Simulation summary

Q: What does r2SCAN + defect scattering theory give for molybdenum-site zinc in tetragonal MoSi2 (I4/mmm, #139) (remark: not checked against measurements; only the initial slope, as a whole at.% may add far less; may not be converged with the cell's size)?
A: The direction-averaged residual resistivity per atomic percent in the dilute limit is 150 μΩ cm per at.%, the a-axis residual resistivity per atomic percent in the dilute limit is 210 μΩ cm per at.% and the specific residual resistivity along the c axis (dilute limit) is 29.1 μΩ cm per at.%.